wurtzite AlN (P63mc), As on Al's site, charge -3, spin 1/2, about C1 symmetry, nucleus: N with 3 Al at 1.79 to 1.81 Å, 2.57 Å from the atom with the most spin by PBEsol on HSE06 geometries (remark: this charge is never the stable one) => isotropic ¹⁴N hyperfine coupling a 36.8 MHz, axial ¹⁴N hyperfine coupling b (A∥ = a + 2b) 8.08 MHz, quadrupole coupling eQVzz/h of ¹⁴N -0.30 MHz, net spin on the atom (in its Voronoi cell) 0.174 electrons